Computed values

- H-terminated Si(001)-(2×1) with rebonded SB steps, reaction SiHCl(g) + H* → SiH2Cl* (insertion in a surface bond) at a surface Si atom that is rebonded to a step, 4.73 nm² supercell: r²SCAN+rVV10 (remark: not checked against measurements) adsorption energy prior to reaction, negative for binding -1.21 eV, E(product, best site found) − E(separated reactants) -2.57 eV